Calculated properties

Within HISS, a N–vacancy defect pair (N_C–Va_Si) in 4H-SiC (hexagonal C site plus cubic (k) Si site, M(q = 0) = 1 μ_B, M(q = -1) = 2 μ_B) (remark: may be a broken-symmetry spin state) is found to have a generalised configuration coordinate offset ΔQ between the 0 and -1 charge states of 0.82 amu^½ Å and a largest single-atom relaxation between charge states 0 and -1 of 0.10 Å.